| formula | theory | result |
|---|---|---|
| gas-phase reaction between SiH3I and atomic H yielding SiH3 and HI by abstraction | ωB97X-D3(BJ) | first reactant's reacting Si–I bond length 2.42 angstrom; Mayer bond order of the reacting Si-I bond in the first reactant 1.14; Si Hirshfeld charge (first reactant) 0.28 e |
| insertion channel of the gas-phase SiH2 + SiH2I2 reaction leading to SiH2ISiH2I | ωB97X-D3(BJ) | interatomic distance of the former Si–I bond in the product 3.80 angstrom; Mayer bond order of the broken Si-I bond in the product 0.03; Si-Si distance (new bond in the product) 2.31 Å; Si-Si Mayer bond order (new bond in the product) 0.93; product Si-I bond length (bond formed by the reaction) 2.43 angstrom; Mayer's bond order for the new silicon-iodine bond in the reaction product 1.12 |